reaction Ti(N(CH3)2)* → Ti(CH3NCH2)* + H* on Si/Ti-terminated C54-TiSi2(131) (axes a < b < c) by rev-vdW-DF2 (remark: this method missed its lab check; the barrier may be too low, as DFT didn't follow the whole path) -> intrinsic activation energy of the surface step, from the adsorbed reactant 0.58 eV
amorphous SiO2 with 4.1 OH per nm², reaction O-H* + SiH2(NEt2)2 → O-SiH(NEt2)2* + H2 (first ligand exchange), 1.45 nm² cell by r2SCAN+rVV10 (remark: one patch of a glass that a learned potential made) -> H-H distance at the transition state (a bond that the reaction forms) 1.07 Å, TS bond length of the new Si-O bond 1.94 Å, saddle-point distance R(O···H) of the bond broken in the reaction 1.16 Å, saddle-point distance R(Si···H) of the bond broken in the reaction 1.68 Å, lower limit of the transition-state imaginary vibrational frequency 1081 1/cm
attack of HF(aq) that breaks the Si–N bond of SiF3-NHSi(OH)3 (a cluster representing silicon nitride), 3 additional explicit water molecules, 1 M etchant, associative mechanism by PBE0-D3(BJ)/SMD//B3LYP-D4 (remark: this method missed its lab check) -> G(INT3, adduct) − G(separated reactants) at 25 °C -42.2 kJ mol⁻¹, ΔG(isolated reactants → Si–N cleavage TS4) at 25 °C -14.1 kJ mol⁻¹, free energy of the product complex with respect to the isolated reactants at 25 °C -67.1 kJ mol⁻¹
cubic nickel monoaluminide (Pm-3m, No. 221), step edge parallel to [1-11] between (110) terraces, no reconstruction, monolayer-high, from the (4 3 -1) vicinal surface with 8.2 Å wide terraces by DFT-PBEsol (remark: such dipoles came out smaller than the few measured ones) -> dipole moment per step-edge period μ_step (positive for a work function decrease) 0.174 D